Computed values

## InGaZnO4 in the amorphous state, O atom (neighbours Ga at 1.88 Å (which has 5 O), Zn at 1.93 Å (5 O), In at 2.13 Å (6 O)), melt-quench model no. 7, without defects, 1 eV smearing, energy calibration from the experimental ZnO peak position
r2SCAN with half a core hole results
remark: not checked against measurements; a learned potential made the glass
oxygen K-edge photoabsorption cross section at peak 1 of 4: 0.90 Mb
peak absorption cross section at the oxygen K edge (2nd peak out of 4): 0.84 Mb
O K-edge XAS peak height (absolute cross section, 3rd of 4 peaks): 0.83 Mb
O K-edge NEXAFS peak height (absolute cross section, 4th of 4 peaks): 0.48 Mb